Calculated properties

EAM (force field) run on TaAl8 (space group I4/mmm) finished: average volume per atom = 16.4 Å³/atom
HSE06 hybrid DFT run on tetragonal Zn₃CdTe₄ (space group I-42m) finished: calculated minimum direct energy gap = 1.927 eV
r2SCAN meta-GGA run on ScIn3S6 (space group R-3), +1% biaxial strain in the (10-10) plane, other dimensions held finished: conduction-band effective mass = 0.18 m₀
N12 run on monoclinic Pb₃Sn₃S₂Te₄ (space group Pm), uniaxial strain ε = -0.5% along [100] finished: average volume per atom = 30.8 Å³/atom
HSE06+D3 run on tetragonal IrSi₄O₁₀ (space group P4/ncc), lattice parameters set to CoSi₄O₁₀ values (remark: doubtful: two programs disagree under rVV10) finished: maximum site-projected spin moment = 1.935 μ_B
r2SCAN meta-GGA run on In6AlSb7 (space group R3m), +1% uniaxial strain along [0001] finished: a = 4.590 Å, c = 79.58 Å, mass density = 5.380 g/cc, ⟨dNN⟩ = 2.804 Å, minimum first-shell distance around In = 2.828 Å, maximum first-shell In–neighbour separation r_max = 2.862 Å
SevenNet-0 (machine-learned potential) run on tetragonal In₂Ni₃PtZr₂ (space group P-4m2) (remark: doubtful: it relaxed to a cell whose proportions differ from the given one's by over 8%) finished: ΔHf = -0.53 eV per atom
r2SCAN meta-GGA run on BaCo2Si2 (space group I4/mmm) (remark: doubtful: it includes the strain energy of another functional's geometry) finished: ΔHf = -0.39 eV per atom
PET-MAD-S 1.6 (machine-learned potential) run on WC-type NbN (space group P-6m2), +1.5% [11-20]/[1-100] shear strain finished: energy relative to the unstrained structure = 1.213 meV atom⁻¹, stress in shear = 2.481 GPa
DFT-LDA run on monoclinic SnCo₄Nb₈Sb₃ (space group Cm) finished: mean density of states in a window of roughly ±0.4 eV centred on EF = 0.817 states/eV per atom
r2SCAN meta-GGA run on alpha-SrSiO₃ (space group C2/c), uniaxial strain ε = -1.2% along [010] finished: conduction-band effective mass = 0.47 m₀
PET-OMat-S (machine-learned potential) run on SrCuNiP2 (space group C2) finished: bulk modulus K = 88 GPa
DFT-LDA run on orthorhombic W₃MoTe₈ (space group Imm2), biaxial ε∥ = +1%, (010) plane finished: calculated minimum direct energy gap = 0.864 eV
PET-OMat-S (machine-learned potential) run on rhombohedral ZnCuPdSr (space group R3m) finished: average volume per atom = 22.0 Å³/atom
DFT (PBEsol) run on tetragonal AgPdSrAsSb (space group P4/nmm) finished: ΔHf = -0.59 eV per atom
HSE06+D3(BJ) run on monoclinic C₄H₁₁NO₂ (space group P2₁/c), P = 3 GPa finished: calculated energy band gap = 7.20 eV